Compound; Space group; Case; experiment; Theory; Remark; Result
N-niobia; -; +2% biaxial strain in the (001) plane; unstrained Nb2O5 (orthorhombic, Pbam): band gap = 3.5 eV; HSE06 hybrid DFT; -; "computed minimum direct band gap 3.438 eV; hole effective mass mh* harmonically averaged over directions 9.257 m0; ΔE vs. the undeformed cell 14.15 meV per atom; average in-plane stress (tensile positive) 7.757 GPa"
C26H12Se8; P-1; -; -; r2SCAN+D3(BJ); without LO-TO splitting; highest Γ-point phonon frequency 3237 cm^-1
AuSi4P2; C2/m; -; -; r2SCAN meta-GGA; -; electronic DOS in a window of about ±0.2 eV centered on the Fermi energy 0.254 states/eV per atom
Hf4MoC2N3; I4mm; -; -; SevenNet-l3i5 (machine-learned potential); without LO-TO splitting; highest Γ-point phonon frequency 625 cm^-1
ordered Hf0.25Ti0.25Zr0.5Se2; C2; on the lattice of HfTiZr2S8; -; r2SCAN+D3(BJ); -; "mean nearest-neighbour distance 2.577 Å; average Se-site bond length (3 nearest neighbors) 2.609 Å"
Zr2Pt2GaAl; P-6m2; -; -; r2SCAN meta-GGA; -; atomic volume 17.2 Å³ per atom
FeAg3; Pm-3m; -; -; r2SCAN+rVV10; not the ground state; ΔHf 0.37 eV atom⁻¹
Pt2NiSi3; R3m; -2% biaxial strain in the (11-20) plane; -; HSE06 hybrid DFT; -; "electronic DOS in a window of about ±0.2 eV centered on the Fermi energy 0.297 states/eV per atom; ΔE vs. the undeformed cell 6.835 meV per atom; average in-plane stress (tensile positive) -3.492 GPa"